Calculated properties

[r²SCAN+rVV10] pseudomorphic Cu/TiN(111) with 1.0 ML of O substituting for the next N layer, 1 monolayer (remark: an idealized termination): WF = 5.12 eV, nearest-neighbour distance between first-layer atoms and substrate O atoms = 1.97 Å, Bader charge per atom in the first layer = 0.22 e, abs(μ_spin) per atom (Hirshfeld, top layer) = 0.00 Bohr magnetons, d-band center of the top layer relative to the Fermi level = -1.76 eV
[r²SCAN+rVV10] lone potassium adatom on suspended monolayer graphene with a subnanometre pore of one missing C6 ring, its 6 rim atoms replaced by nitrogen, where it lands, in a periodic sheet of 66 atoms: work function Φ from the vacuum level on the atom's side = 3.89 eV
[rev-vdW-DF2//r²SCAN+rVV10] initially unpassivated tungsten (110) surface with hydrogen adsorbed to an areal density of 14.2 atoms/nm², 0.85 nm² cell (remark: r2SCAN+rVV10 missed its lab check on level shifts): WF = 4.61 eV, work function change upon surface modification = -0.39 eV
[rev-vdW-DF2] adsorbed NH2 layer on the Si-terminated (210) surface of HfSi (lattice constants b < c < a), 1.07 nm² cell: work function for an areal density of 7.5 adsorbates per nm² = 3.11 eV, Bader net charge per adsorbed species (mean) at 7.5/nm² = -0.63 e, work function for an areal density of 11.2 adsorbates per nm² = 2.90 eV, Bader net charge per adsorbed species (mean) at 11.2/nm² = -0.65 e, work function for an areal density of 15.0 adsorbates per nm² = 3.15 eV, Bader net charge per adsorbed species (mean) at 15.0/nm² = -0.62 e
[r2SCAN meta-GGA] NbAs (niobium arsenide) (I41md), unsupported 0.69-nm-thick nanosheet with (100) faces, made, 4 atomic layers, with 2.4 H atoms/nm² adsorbed in an ordered layer on the top face (remark: this method missed its lab check on elements' work functions): mean work function φ (upper and lower surfaces) = 4.55 eV
[r²SCAN+rVV10] fully strained (unrelaxed in-plane) epitaxial Zn layer on Cu(100), 1 monolayer: WF = 4.53 eV, nearest-neighbour distance between first-layer atoms and substrate Cu atoms = 2.59 Å, Bader charge per atom in the first layer = 0.06 e, abs(μ_spin) per atom (Hirshfeld, top layer) = 0.00 Bohr magnetons
[r²SCAN+rVV10] pseudomorphic Ag on clean Ta-terminated θ-TaN(0001), 3 monolayers (remark: the slab's magnetism may be an artefact): WF = 4.34 eV, nearest-neighbour distance between first-layer atoms and substrate Ta atoms = 2.90 Å, Bader charge per atom in the first layer = -0.27 e, abs(μ_spin) per atom (Hirshfeld, top layer) = 0.00 Bohr magnetons, d-band center of the top layer relative to the Fermi level = -4.35 eV
[rev-vdW-DF2] ruthenium (0001) substrate carrying an adsorbed layer of atomic phosphorus, 1.02 nm² cell: work function for an areal density of 13.8 adsorbates per nm² = 5.31 eV, Bader net charge per adsorbed species (mean) at 13.8/nm² = 0.01 e, work function for an areal density of 15.7 adsorbates per nm² = 5.22 eV, Bader net charge per adsorbed species (mean) at 15.7/nm² = 0.02 e
[RPBE on rescaled r²SCAN geometries] MoP (molybdenum phosphide) (P-6m2), freestanding 0.83-nm-diameter nanowire oriented along the [2-1-10] direction, 12 atoms per repeat, as Mo6P6 (remark: this method missed its lab check on elements' work functions): work function Φ = 4.06 eV
[rev-vdW-DF2] an adlayer of atomic Cl on Hf/N-terminated HfN(100), 1.03 nm² cell (remark: the program warned about an electronic state): work function for an areal density of 1.0 adsorbates per nm² = 3.58 eV, Bader net charge per adsorbed species (mean) at 1.0/nm² = -0.73 e, work function for an areal density of 1.9 adsorbates per nm² = 4.29 eV, Bader net charge per adsorbed species (mean) at 1.9/nm² = -0.71 e, work function for an areal density of 3.9 adsorbates per nm² = 5.19 eV, Bader net charge per adsorbed species (mean) at 3.9/nm² = -0.64 e
[RPBE//r²SCAN+rVV10] initially clean TiN(100) after adsorption of 1.4 O atoms per nm², 0.71 nm² cell (remark: a rebuilt layer, which a real surface needn't reach): WF = 4.04 eV, work function change upon surface modification = 1.41 eV
[RPBE on rescaled r²SCAN geometries] MoSi2 (molybdenum disilicide) (I4/mmm), unsupported 0.59-nm-thick nanosheet with (101) faces, made, 6 atomic layers, both faces Si-terminated and cut 0.99 Å above the next Mo layer, with 7.4 H atoms/nm² adsorbed in an ordered layer on the top face (remark: this method missed its lab check on elements' work functions): mean work function φ (upper and lower surfaces) = 4.59 eV
[r2SCAN meta-GGA] CoSi2 (cobalt disilicide) (Fm-3m), unsupported 3.01-nm-thick nanosheet with (110) faces, made, 16 atomic layers (remark: this method missed its lab check on elements' work functions): work function Φ = 4.93 eV
[RPBE on rescaled r²SCAN geometries] NiSi2 (nickel disilicide) (Fm-3m), unsupported 0.62-nm-thick nanosheet with (111) faces, made, 6 atomic layers, both faces Si-terminated and cut 0.78 Å above the next Ni layer, with 8 Cl atoms/nm² adsorbed in an ordered layer on the top face (remark: this method missed its lab check on elements' work functions): mean work function φ (upper and lower surfaces) = 5.43 eV
[r2SCAN meta-GGA] PtSi (platinum silicide) (Pnma), unsupported 0.56-nm-thick nanosheet with (100) faces, made, 8 atomic layers, both faces Si-terminated and cut 0.96 Å above the next Pt layer (remark: this method missed its lab check on elements' work functions): work function Φ = 5.18 eV
[rev-vdW-DF2] atomic O overlayer on Ni-terminated δ-Ni2Si(100), with axes b < a < c, 1.05 nm² cell: work function for an areal density of 1.0 adsorbates per nm² = 5.19 eV, Bader net charge per adsorbed species (mean) at 1.0/nm² = -1.30 e, work function for an areal density of 3.8 adsorbates per nm² = 5.70 eV, Bader net charge per adsorbed species (mean) at 3.8/nm² = -1.27 e, work function for an areal density of 5.7 adsorbates per nm² = 6.22 eV, Bader net charge per adsorbed species (mean) at 5.7/nm² = -1.27 e
[r²SCAN+rVV10] one Cs atom on free-standing graphene with a divacancy whose 4 rim atoms each carry one H, where it lands, in a periodic sheet of 74 atoms: work function Φ from the vacuum level on the atom's side = 2.55 eV
[RPBE on rescaled r²SCAN geometries] Al3Sc (scandium trialuminide) (Pm-3m), freestanding 0.55-nm-diameter nanowire oriented along the [110] direction, 8 atoms per repeat, as Al6Sc2 (remark: this method missed its lab check on elements' work functions): work function Φ = 3.42 eV
[r²SCAN+rVV10] pseudomorphic Ta on Au(110), 1 monolayer: WF = 4.23 eV, nearest-neighbour distance between first-layer atoms and substrate Au atoms = 2.73 Å, Bader charge per atom in the first layer = 0.99 e, abs(μ_spin) per atom (Hirshfeld, top layer) = 0.00 Bohr magnetons, d-band center of the top layer relative to the Fermi level = 0.16 eV
[rev-vdW-DF2] CH3CH(CH2)CH3/CoAl(110), Al/Co-terminated surface, 0.91 nm² cell (remark: a forced packing, past saturation): work function for an areal density of 6.6 adsorbates per nm² = 3.90 eV, Bader net charge per adsorbed species (mean) at 6.6/nm² = -0.47 e
[RPBE on rescaled r²SCAN geometries] TaP (tantalum phosphide) (I41md), unsupported 0.43-nm-thick nanosheet with (112) faces, made, 4 atomic layers, unlike faces with the top one Ta-terminated (remark: this method missed its lab check on elements' work functions): mean work function φ (upper and lower surfaces) = 4.36 eV
[r²SCAN+rVV10] fully strained (unrelaxed in-plane) epitaxial Ti layer on Mg(0001), 3 monolayers: WF = 3.85 eV, nearest-neighbour distance between first-layer atoms and substrate Mg atoms = 3.06 Å, abs(μ_spin) per atom (Hirshfeld, top layer) = 2.06 Bohr magnetons, d-band center of the top layer relative to the Fermi level = 1.33 eV
[rev-vdW-DF2] Al* on Al-terminated Al3Ti(110), 1.4 nm² cell: work function for an areal density of 0.7 adsorbates per nm² = 4.36 eV, Bader net charge per adsorbed species (mean) at 0.7/nm² = 0.03 e, work function for an areal density of 2.1 adsorbates per nm² = 4.30 eV, Bader net charge per adsorbed species (mean) at 2.1/nm² = -0.03 e, work function for an areal density of 4.3 adsorbates per nm² = 4.43 eV, Bader net charge per adsorbed species (mean) at 4.3/nm² = -0.01 e
[RPBE on rescaled r²SCAN geometries] RhAl (rhodium aluminide) (Pm-3m), unsupported 2.32-nm-thick nanosheet with (110) faces, made, 11 atomic layers (remark: this method missed its lab check on elements' work functions): work function Φ = 4.75 eV